Simulation summary

reaction Ru(acac)2(CO)2* → Ru(acac)2(CO)* + CO* on Ru(0001) precovered with 5.0 CH3 per nm², 1.59 nm² cell, acac: acetylacetonate by harmonic transition-state theory on RPBE//rev-vdW-DF2 (remark: may be too fast, as any rise to the separated fragments isn't counted; the reactant is unbound in this method, so this means little) → log10 of the rate constant of the forward reaction in s⁻¹ at 200 °C 10.0, log10 of the rate constant of the forward reaction in s⁻¹ at 300 °C 10.5, log10 of the rate constant of the forward reaction in s⁻¹ at 400 °C 10.8
reaction Al(MeCp)(CH3)2* → Al(MeCp)(CH3)* + CH3* on Al-terminated D023-ZrAl3(110) by harmonic transition-state theory on optB88-vdW//rev-vdW-DF2 (remark: the same calculation in rev-vdW-DF2 missed its lab check on barriers; no saddle was found on the path) → log10 of the rate constant of the forward reaction in s⁻¹ at 200 °C 13.0, log10 of the rate constant of the forward reaction in s⁻¹ at 300 °C 13.1, log10 of the rate constant of the forward reaction in s⁻¹ at 400 °C 13.1, lg(k_rev/s⁻¹) at 300 °C, site-normalised, unit coverages 10.6, log10 of the reaction probability per incident gas molecule at 300 °C 0.0
the reaction MoOF4* → MoOF3* + F* on Mo(110) precovered with 10.7 O per nm², 1.12 nm² cell by harmonic transition-state theory on optB88-vdW//rev-vdW-DF2 (remark: the same calculation in rev-vdW-DF2 missed its lab check on clean surfaces' barriers; the layer rearranges into a higher form than its reference, and a lower one may exist; an adsorbed state may be short-lived; the layer has a lower arrangement that the search missed) → log10 of the rate constant of the forward reaction in s⁻¹ at 200 °C 10.2, log10 of the rate constant of the forward reaction in s⁻¹ at 300 °C 10.8, log10 of the rate constant of the forward reaction in s⁻¹ at 400 °C 11.2
CH₃N(CH₂)CH₃* → CH₃N(CH)CH₃* + H* on θ-CuAl₂(101) (Al/Cu-terminated) by harmonic transition-state theory on optB88-vdW//rev-vdW-DF2 (remark: the same calculation in rev-vdW-DF2 missed its lab check on barriers) → log10 of the rate constant of the forward reaction in s⁻¹ at 200 °C 3.9, log10 of the rate constant of the forward reaction in s⁻¹ at 300 °C 5.7, log10 of the rate constant of the forward reaction in s⁻¹ at 400 °C 7.1, lg(k_rev/s⁻¹) at 300 °C, site-normalised, unit coverages 9.7
the reaction Al(hfac)Cl* → AlCl* + hfac* on Al/Cu-terminated η2-CuAl(001) (axes b < c < a), hfac: hexafluoroacetylacetonate by harmonic transition-state theory on rev-vdW-DF2 (remark: this method missed its lab check on barriers; the saddle has no imaginary mode on a rigid slab; the barrier may be too low, as DFT didn't follow the whole path) → log10 of the rate constant of the forward reaction in s⁻¹ at 200 °C -4.5, log10 of the rate constant of the forward reaction in s⁻¹ at 300 °C -1.4, log10 of the rate constant of the forward reaction in s⁻¹ at 400 °C 0.9, lg(k_rev/s⁻¹) at 300 °C, site-normalised, unit coverages 6.9
surface reaction Si₃H₈* + Cl* → SiH₃SiH₂SiH₂* + HCl* on an Si/Ti-terminated C54-TiSi₂(131) slab in the a < b < c axis setting by harmonic transition-state theory on optB88-vdW//rev-vdW-DF2 (remark: the same calculation in rev-vdW-DF2 missed its lab check on barriers; close to its periodic image, so may depend on the cell's size; a reactant or product has no intact minimum) → base-10 logarithm of the per-site forward rate constant in s⁻¹ at 200 °C and unit coverages -10.1, base-10 logarithm of the per-site forward rate constant in s⁻¹ at 300 °C and unit coverages -6.1, base-10 logarithm of the per-site forward rate constant in s⁻¹ at 400 °C and unit coverages -3.2
reaction Al(CH₃)₂Cl* → Al(CH₃)Cl* + CH₃* on Al/Rh-terminated RhAl(110) precovered with 7.9 CH₃ per nm², surface cell area 1.01 nm² by harmonic transition-state theory on r²SCAN+rVV10//rev-vdW-DF2 (remark: the same calculation in rev-vdW-DF2 missed its lab check on clean surfaces' barriers; may be too fast, as any rise to the separated fragments isn't counted) → log10 of the rate constant of the forward reaction in s⁻¹ at 200 °C -12.8, log10 of the rate constant of the forward reaction in s⁻¹ at 300 °C -8.9, log10 of the rate constant of the forward reaction in s⁻¹ at 400 °C -6.1, log10 of the reactive uptake coefficient at 300 °C, excluding site blocking by the layer -20.3
Rh(chd)(ads) + O(ads) → Rh(cyclo[CH₂CHCHCHCHCH])(ads) + OH(ads) on Rh(100), chd: 1,3-cyclohexadiene by harmonic transition-state theory on r²SCAN+rVV10//rev-vdW-DF2 (remark: the same calculation in rev-vdW-DF2 missed its lab check on barriers; a lower path, on which other bonds change too, may exist) → base-10 logarithm of the per-site forward rate constant in s⁻¹ at 200 °C and unit coverages 2.2, base-10 logarithm of the per-site forward rate constant in s⁻¹ at 300 °C and unit coverages 4.1, base-10 logarithm of the per-site forward rate constant in s⁻¹ at 400 °C and unit coverages 5.3
the reaction Ir(hfac)(CO)2* → Ir(hfac)(CO)* + CO* on Ir(211) precovered with 2.2 Si per nm², 1.82 nm² cell, hfac: hexafluoroacetylacetonate by harmonic transition-state theory on rev-vdW-DF2 (remark: this method missed its lab check on clean surfaces' barriers; may be too fast, as any rise to the separated fragments isn't counted) → log10 of the rate constant of the forward reaction in s⁻¹ at 200 °C 12.9, log10 of the rate constant of the forward reaction in s⁻¹ at 300 °C 13.0, log10 of the rate constant of the forward reaction in s⁻¹ at 400 °C 13.1, log10 of the reaction probability per incident gas molecule at 300 °C 0.0
the reaction CCHCHCHC* → CCHCHCC* + H* on Al/Ir-terminated IrAl(110) precovered with 15.6 Al per nm², 1.02 nm² cell by harmonic transition-state theory on RPBE//rev-vdW-DF2 (remark: the surface itself rearranges) → log10 of the rate constant of the forward reaction in s⁻¹ at 200 °C -7.2, log10 of the rate constant of the forward reaction in s⁻¹ at 300 °C -3.7, log10 of the rate constant of the forward reaction in s⁻¹ at 400 °C -1.1, lg(k_rev/s⁻¹) at 300 °C, site-normalised, unit coverages 4.0
elementary step CH₃CHCH₃* → CH₃CHCH₂* + H* at the N/Ti-terminated (100) surface of TiN by harmonic transition-state theory on r²SCAN+rVV10//rev-vdW-DF2 (remark: the same calculation in rev-vdW-DF2 missed its lab check on barriers) → log10 of the rate constant of the forward reaction in s⁻¹ at 200 °C 0.3, log10 of the rate constant of the forward reaction in s⁻¹ at 300 °C 2.6, log10 of the rate constant of the forward reaction in s⁻¹ at 400 °C 4.2, lg(k_rev/s⁻¹) at 300 °C, site-normalised, unit coverages 7.8
reaction SiH3N(CH3)2* → N(CH3)2* + SiH3* on Si-terminated TaSi2(10-12) precovered with 3.9 N(CH3)2 per nm², surface cell area 1.53 nm² by harmonic transition-state theory on r²SCAN+rVV10//rev-vdW-DF2 (remark: the same calculation in rev-vdW-DF2 missed its lab check on clean surfaces' barriers; an adsorbed state may be short-lived; it may split as it lands; the barrier may be far too high, as the path may not begin at the reactant's lowest pose; the layer rearranges into a higher form than its reference, and a lower one may exist; a lower path, on which other bonds change too, may exist; may be too fast, as any rise to the separated fragments isn't counted) → log10 of the rate constant of the forward reaction in s⁻¹ at 200 °C -1.8, log10 of the rate constant of the forward reaction in s⁻¹ at 300 °C 0.2, log10 of the rate constant of the forward reaction in s⁻¹ at 400 °C 1.6
reaction Mo((CH3)3CN)2(N(CH3)2)2* + H* → Mo((CH3)3CN)2(N(CH3)2)* + HN(CH3)2* on Si-terminated Mo3Si(110) by harmonic transition-state theory on r²SCAN+rVV10//rev-vdW-DF2 (remark: the same calculation in rev-vdW-DF2 missed its lab check on barriers; a lower path, on which other bonds change too, may exist) → base-10 logarithm of the per-site forward rate constant in s⁻¹ at 200 °C and unit coverages -0.2, base-10 logarithm of the per-site forward rate constant in s⁻¹ at 300 °C and unit coverages 2.4, base-10 logarithm of the per-site forward rate constant in s⁻¹ at 400 °C and unit coverages 4.2
WCl₆* → WCl₅* + Cl* on I-precovered, Si-terminated tetragonal WSi₂(112) (4.8 I/nm²), surface cell area 1.24 nm² by harmonic transition-state theory on RPBE//rev-vdW-DF2 (remark: the layer rearranges into a higher form than its reference, and a lower one may exist; the saddle has no imaginary mode on a rigid slab; may be too fast, as any rise to the separated fragments isn't counted; the reactant is unbound in this method, so this means little) → log10 of the rate constant of the forward reaction in s⁻¹ at 200 °C 5.6, log10 of the rate constant of the forward reaction in s⁻¹ at 300 °C 6.8, log10 of the rate constant of the forward reaction in s⁻¹ at 400 °C 7.7
Al(N(CH₃)₂)F_ads → Al(N(CH₃)₂)_ads + F_ads on NiAl(100) (Al termination) by harmonic transition-state theory on r²SCAN+rVV10//rev-vdW-DF2 (remark: the same calculation in rev-vdW-DF2 missed its lab check on barriers) → log10 of the rate constant of the forward reaction in s⁻¹ at 200 °C 5.8, log10 of the rate constant of the forward reaction in s⁻¹ at 300 °C 6.9, log10 of the rate constant of the forward reaction in s⁻¹ at 400 °C 7.7, lg(k_rev/s⁻¹) at 300 °C, site-normalised, unit coverages 6.7
SiHOC(CH₃)(CHC(CH₃)(O))* → acac* + SiH* on Co/Si-terminated CoSi₂(110), acac: acetylacetonate by harmonic transition-state theory on rev-vdW-DF2 (remark: this method missed its lab check on barriers; the surface itself rearranges; only an estimate, as no saddle converged) → log10 of the rate constant of the forward reaction in s⁻¹ at 200 °C 8.5, log10 of the rate constant of the forward reaction in s⁻¹ at 300 °C 9.3, log10 of the rate constant of the forward reaction in s⁻¹ at 400 °C 9.8, lg(k_rev/s⁻¹) at 300 °C, site-normalised, unit coverages 6.8
SiF₂CH₃* scission to SiFCH₃* + F* on Si-terminated ZrSi₂ (021) (axis convention c < a < b) by harmonic transition-state theory on r²SCAN+rVV10//rev-vdW-DF2 (remark: the same calculation in rev-vdW-DF2 missed its lab check on barriers) → log10 of the rate constant of the forward reaction in s⁻¹ at 200 °C -0.1, log10 of the rate constant of the forward reaction in s⁻¹ at 300 °C 2.0, log10 of the rate constant of the forward reaction in s⁻¹ at 400 °C 3.6, lg(k_rev/s⁻¹) at 300 °C, site-normalised, unit coverages 2.4
the reaction CH3NNH* → CH3NN* + H* on Pt(111) by harmonic transition-state theory on RPBE//rev-vdW-DF2 → log10 of the rate constant of the forward reaction in s⁻¹ at 200 °C 6.7, log10 of the rate constant of the forward reaction in s⁻¹ at 300 °C 7.7, log10 of the rate constant of the forward reaction in s⁻¹ at 400 °C 8.5, lg(k_rev/s⁻¹) at 300 °C, site-normalised, unit coverages 3.5, log10 of the reaction probability per incident gas molecule at 300 °C -4.9
the reaction Ti(CH3)Cl3* → Ti(CH3)Cl2* + Cl* on Al-terminated Al3Ti(110) by harmonic transition-state theory on RPBE//rev-vdW-DF2 → log10 of the rate constant of the forward reaction in s⁻¹ at 200 °C 9.4, log10 of the rate constant of the forward reaction in s⁻¹ at 300 °C 10.2, log10 of the rate constant of the forward reaction in s⁻¹ at 400 °C 10.7, lg(k_rev/s⁻¹) at 300 °C, site-normalised, unit coverages 11.3, log10 of the reaction probability per incident gas molecule at 300 °C -1.1
reaction RuF(a) → Ru(a) + F(a) on RuAl(110) with a mixed Al/Ru termination by harmonic transition-state theory on rev-vdW-DF2 (remark: this method missed its lab check on barriers; the saddle has no imaginary mode on a rigid slab) → log10 of the rate constant of the forward reaction in s⁻¹ at 200 °C 8.0, log10 of the rate constant of the forward reaction in s⁻¹ at 300 °C 8.8, log10 of the rate constant of the forward reaction in s⁻¹ at 400 °C 9.3, lg(k_rev/s⁻¹) at 300 °C, site-normalised, unit coverages 10.9
reaction AlH3(N(CH3)3)* → AlH3* + N(CH3)3* on Al-terminated Al3Ta(110) precovered with 7.2 Br per nm², surface cell area 1.4 nm² by harmonic transition-state theory on r²SCAN+rVV10//rev-vdW-DF2 (remark: the same calculation in rev-vdW-DF2 missed its lab check on clean surfaces' barriers; the surface itself rearranges; the layer has a lower arrangement that the search missed; may include a further rebuilding of the surface; the saddle is mainly another motion than the bond's breaking; may be too fast, as any rise to the separated fragments isn't counted) → log10 of the rate constant of the forward reaction in s⁻¹ at 200 °C 4.9, log10 of the rate constant of the forward reaction in s⁻¹ at 300 °C 6.3, log10 of the rate constant of the forward reaction in s⁻¹ at 400 °C 7.3
SiHCl₃* → SiHCl₂* + Cl* on Si-terminated NbSi₂(101̄2) with 13.7 Si/nm² preadsorbed, surface cell area 1.53 nm² by harmonic transition-state theory on r²SCAN+rVV10//rev-vdW-DF2 (remark: the same calculation in rev-vdW-DF2 missed its lab check on clean surfaces' barriers; the layer has a lower arrangement that the search missed) → log10 of the rate constant of the forward reaction in s⁻¹ at 200 °C 3.5, log10 of the rate constant of the forward reaction in s⁻¹ at 300 °C 5.1, log10 of the rate constant of the forward reaction in s⁻¹ at 400 °C 6.1, log10 of the reaction probability per incident gas molecule at 300 °C -7.0
reaction SiH₃N(CH₃)₂* → N(CH₃)₂* + SiH₃* on the Ni/Si termination of NiSi(111) precovered by Cl at 6.9 per nm², surface cell area 1.16 nm² by harmonic transition-state theory on optB88-vdW//rev-vdW-DF2 (remark: the same calculation in rev-vdW-DF2 missed its lab check on clean surfaces' barriers; the layer rearranges into a higher form than its reference, and a lower one may exist; only an estimate, as no saddle converged; may be too fast, as any rise to the separated fragments isn't counted) → log10 of the rate constant of the forward reaction in s⁻¹ at 200 °C -5.0, log10 of the rate constant of the forward reaction in s⁻¹ at 300 °C -2.3, log10 of the rate constant of the forward reaction in s⁻¹ at 400 °C -0.3, log10 of the reactive uptake coefficient at 300 °C, excluding site blocking by the layer -13.3
reaction Hf(N(CH3)2)3(Cp)* + H* → Hf(N(CH3)2)3* + CpH* on Hf/N-terminated HfN(100) by harmonic transition-state theory on rev-vdW-DF2 (remark: this method missed its lab check on barriers; the path may rise further; only an estimate, as no saddle converged) → base-10 logarithm of the per-site forward rate constant in s⁻¹ at 200 °C and unit coverages -16.4, base-10 logarithm of the per-site forward rate constant in s⁻¹ at 300 °C and unit coverages -11.6, base-10 logarithm of the per-site forward rate constant in s⁻¹ at 400 °C and unit coverages -8.1, lg(k_rev/s⁻¹) at 300 °C, site-normalised, unit coverages -15.5
the reaction SiH3N(CH3)2* → N(CH3)2* + SiH3* on Co/Si-terminated CoSi(100) precovered with 3.4 N(CH3)2 per nm², 1.17 nm² cell by harmonic transition-state theory on optB88-vdW//rev-vdW-DF2 (remark: the same calculation in rev-vdW-DF2 missed its lab check on clean surfaces' barriers; the layer rearranges into a higher form than its reference, and a lower one may exist; it may split as it lands; the barrier may be too high, as the path starts above the reactants' lowest state; may be too fast, as any rise to the separated fragments isn't counted) → log10 of the rate constant of the forward reaction in s⁻¹ at 200 °C -3.2, log10 of the rate constant of the forward reaction in s⁻¹ at 300 °C -0.4, log10 of the rate constant of the forward reaction in s⁻¹ at 400 °C 1.5
reaction Si2Cl6* → 2 SiCl3* on Ni-terminated δ-Ni2Si(100) (axes b < a < c) precovered with 13.4 Si per nm², surface cell area 1.05 nm² by harmonic transition-state theory on rev-vdW-DF2 (remark: this method missed its lab check on clean surfaces' barriers; a lower path, on which other bonds change too, may exist; only an estimate, as no saddle converged) → log10 of the rate constant of the forward reaction in s⁻¹ at 200 °C 5.0, log10 of the rate constant of the forward reaction in s⁻¹ at 300 °C 6.3, log10 of the rate constant of the forward reaction in s⁻¹ at 400 °C 7.3, log10 of the reaction probability per incident gas molecule at 300 °C -5.9
reaction Ni(iPr-dad)* → Ni(CH3CH(CH3)NCHCHNC(CH3)CH3)* + H* on Al-terminated Ni2Al3(10-11), iPr-dad: 1,4-diisopropyl-1,4-diazabutadiene by harmonic transition-state theory on rev-vdW-DF2 (remark: this method missed its lab check on barriers) → log10 of the rate constant of the forward reaction in s⁻¹ at 200 °C 5.2, log10 of the rate constant of the forward reaction in s⁻¹ at 300 °C 6.6, log10 of the rate constant of the forward reaction in s⁻¹ at 400 °C 7.6, lg(k_rev/s⁻¹) at 300 °C, site-normalised, unit coverages 6.9
reaction SiN(CH3)2* → N(CH3)2* + Si* on Ru/Si-terminated CsCl-type RuSi(110) precovered with 6.2 C per nm², surface cell area 0.97 nm² by harmonic transition-state theory on rev-vdW-DF2 (remark: this method missed its lab check on clean surfaces' barriers; the surface itself rearranges; the layer rearranges into a higher form than its reference, and a lower one may exist; an adsorbed state may be short-lived; the saddle has no imaginary mode on a rigid slab; may include a further rebuilding of the surface; the barrier may be too low, as DFT didn't follow the whole path; the saddle is mainly another motion than the bond's breaking) → log10 of the rate constant of the forward reaction in s⁻¹ at 200 °C 4.1, log10 of the rate constant of the forward reaction in s⁻¹ at 300 °C 5.6, log10 of the rate constant of the forward reaction in s⁻¹ at 400 °C 6.6
the reaction MoO2I* → MoO2* + I* on Mo/Si-terminated tetragonal MoSi2(110) by harmonic transition-state theory on optB88-vdW//rev-vdW-DF2 (remark: the same calculation in rev-vdW-DF2 missed its lab check on barriers; the saddle has no imaginary mode on a rigid slab) → log10 of the rate constant of the forward reaction in s⁻¹ at 200 °C 7.2, log10 of the rate constant of the forward reaction in s⁻¹ at 300 °C 8.1, log10 of the rate constant of the forward reaction in s⁻¹ at 400 °C 8.8, lg(k_rev/s⁻¹) at 300 °C, site-normalised, unit coverages 9.2
transfer of one hydrogen atom from adsorbed Mo(NH₃)(PF₃)₅ to the Mo/N-terminated β-Mo₂N(001) surface to leave adsorbed Mo(NH₂)(PF₃)₅ by harmonic transition-state theory on optB88-vdW//rev-vdW-DF2 (remark: the same calculation in rev-vdW-DF2 missed its lab check on barriers) → log10 of the rate constant of the forward reaction in s⁻¹ at 200 °C 7.2, log10 of the rate constant of the forward reaction in s⁻¹ at 300 °C 8.1, log10 of the rate constant of the forward reaction in s⁻¹ at 400 °C 8.8, lg(k_rev/s⁻¹) at 300 °C, site-normalised, unit coverages -0.9
the reaction Ni(CH2CHCH2)(Cp)* + H* → Ni(Cp)* + CH3CHCH2* on Si-terminated NiSi2(111) precovered with 5.2 H per nm², 1.15 nm² cell by harmonic transition-state theory on RPBE//rev-vdW-DF2 (remark: the barrier may be too high, as the path starts above the reactants' lowest state; a lower path, on which other bonds change too, may exist; the path may rise further; only an estimate, as no saddle converged; may be too fast, as any rise to the separated fragments isn't counted) → base-10 logarithm of the per-site forward rate constant in s⁻¹ at 200 °C and unit coverages -4.7, base-10 logarithm of the per-site forward rate constant in s⁻¹ at 300 °C and unit coverages -1.5, base-10 logarithm of the per-site forward rate constant in s⁻¹ at 400 °C and unit coverages 0.7
reaction Ti(N(CH3)2)Cl2* → Ti(N(CH3)2)Cl* + Cl* on Si/Ti-terminated Ti5Si3(0001) by harmonic transition-state theory on rev-vdW-DF2 (remark: this method missed its lab check on barriers; the program warned about an electronic state) → log10 of the rate constant of the forward reaction in s⁻¹ at 200 °C 8.2, log10 of the rate constant of the forward reaction in s⁻¹ at 300 °C 9.0, log10 of the rate constant of the forward reaction in s⁻¹ at 400 °C 9.5, lg(k_rev/s⁻¹) at 300 °C, site-normalised, unit coverages 5.0